First-principles data

Within rev-vdW-DF2, CaCl3Li (Cmc21, orthorhombic) (strained +2.25% in shear between [001] and [010]) is found to have a calculated lowest direct band-gap energy E_dir of 5.400 eV.
Within TASK, Al7P6Sb (Cm) (at 1 GPa) (remark: doubtful) is found to have an electron band mass of 0.32 m_e.
Within PET-OMat-S (machine-learned potential), AlGe2Pd7 (I4/mmm, tetragonal) is found to have a Voigt–Reuss–Hill shear modulus of 51.22 GPa, a Young's modulus (Voigt–Reuss–Hill average) of 137.7 GPa, a c11 of 200.7 GPa, a c12 of 123.7 GPa, a c13 of 120.8 GPa and a c33 of 198.6 GPa.
Within hybrid DFT (HSE06), Ca2MnMoO6 (I4/m) (remark: doubtful) is found to have a magnetic moment per atom of 0.13 μB per atom.
COPr (C2/m, monoclinic) (keeping the LaCO lattice) was studied in PBEsol+SOC, where its DOS within ~0.2 eV of E_F equals 2.025 states/eV per atom, its maximum local spin moment equals 1.822 Bohr magnetons and its maximum absolute local orbital moment equals 1.568 Bohr magnetons.
BiS3Sc4 (I4/mmm, tetragonal) (uniaxial strain ∥ [110]: -1%) was studied in MS0, where its DOS within ~0.2 eV of E_F equals 0.470 states/eV per atom.
Within MS1, Sr2ZrTiO6 (P21/c) (remark: doubtful: it includes the strain energy of another functional's geometry) is found to have a formation enthalpy of -3.38 eV/atom.
Within N12, stannite-type CdCu2GeTe4 (strained +1.5% in shear between [110] and [001]) is found to have a strain-induced change in total energy of 0.533 meV/atom and a τ of 0.414 GPa.
Within DFT-PBEsol, CoFe6Ni3 (P4mm, tetragonal) is found to have a formation enthalpy of 0.01 eV/atom.
CNSi2V4 (P-3m1, trigonal) was studied in hybrid DFT (HSE06) (remark: without LO-TO splitting), where its top zone-centre optical mode equals 707 cm-1.
CsLiNaNiO2 (I-4m2, tetragonal) was studied in AM05, where its magnetic moment per atom equals 0.17 μB per atom.
A 2D form of ordered PbSe0.5Te0.5 was studied in DFT-PBEsol, where its spectral absorptance of the suspended film at a wavelength of 589 nm equals 29.19 % and its spectral absorptance of the suspended film at a wavelength of 193 nm equals 6.087 %.
As2S2Se (R-3m, rhombohedral) (keeping the Sc2S2Se lattice) was studied in DFT (LDA), where its electron band mass equals 0.15 m_e.
Within DFT (r2SCAN), HgKRbTe (F-43m, cubic) is found to have a mean atomic volume of 37.9 Å³/atom.
Within DFT (r2SCAN), RuIr2Si2 (P-3m1) is found to have a mean atomic volume of 14.0 Å³/atom.
GdKSSe (R3m, rhombohedral) was studied in DFT (r2SCAN) (remark: without LO-TO splitting), where its top zone-centre optical mode equals 239 cm-1.
O4Os (I-42m, tetragonal) was studied in HSE06+D3 (remark: doubtful), where its directionally averaged hole effective mass (harmonic mean) equals 5.008 m_e.
Within DFT-PBEsol, W3MoO12 (I4mm) is found to have a mean atomic volume of 13.9 Å³/atom.
Within DFT-PBEsol, NbS (P-6m2, hexagonal) (+2% biaxial (10-10) strain at constant perpendicular cell length) is found to have a DOS within ~0.2 eV of E_F of 0.637 states/eV per atom, a mean carrier speed at the Fermi energy of 5.630 10⁵ m/s, a strain-induced change in total energy of 17.50 meV/atom and an average of the two in-plane principal stresses (tension taken as positive) of 8.877 GPa.
Ge6SSe3Te2 (P3m1, trigonal) (biaxial ε_∥ = +3%, (0001) plane) was studied in hybrid DFT (HSE06), where its mean atomic volume equals 24.7 Å³/atom.
FeGeNa2S4 (C2, monoclinic) (parallel (FM) spin order) was studied in LDA+U, where its maximum local spin moment equals 3.308 Bohr magnetons.
Within TASK, Al4As4InSb (I-4m2, tetragonal) (biaxial ε_∥ = +0.8%, (001) plane) is found to have an electron band mass of 0.19 m_e.
GeS (Amm2, orthorhombic) was studied in r2SCAN+rVV10, where its DOS within ~0.2 eV of E_F equals 0.060 states/eV per atom.
C4H6Te2 (Fdd2, orthorhombic) was studied in rVV10, where its directionally averaged hole effective mass (harmonic mean) equals 2.028 m_e.
Al5As2N2P (R3m, rhombohedral) was studied in hybrid DFT (HSE06), where its DOS within ~0.2 eV of E_F equals 0.024 states/eV per atom.
HgMg3N2O (P4/mmm, tetragonal) was studied in hybrid DFT (HSE06), where its electron band mass equals 0.31 m_e.
BMg3N3 (P4/mmm, tetragonal) (+1.5% biaxial (100) strain at constant perpendicular cell length) was studied in hybrid DFT (HSE06), where its calculated E_g equals 1.32 eV.
Within MACE-MPA-0+D3(BJ) (machine-learned potential), rocksalt BaO (Fm-3m, cubic) (strained +4.5% in shear between [001] and [110]) is found to have a strain-induced change in total energy of 4.253 meV/atom and a τ of 1.424 GPa.
cubic O2Zn was studied in DFT (r2SCAN), where its calculated lowest direct band-gap energy E_dir equals 2.932 eV.
Within DSH, CH3N3O2Se (P-1, triclinic) (at 6 gigapascals) is found to have a calculated E_g of 6.57 eV.
Within HISS+SOC, Co3CuTaTi (R3m, rhombohedral) is found to have a mean atomic volume of 12.3 Å³/atom.
Within DFT-PBEsol, B2CoGaO6 (R-3, rhombohedral) ((0001)-layered antiferromagnetic order) is found to have a magnetic moment per atom of 0.00 μB per atom.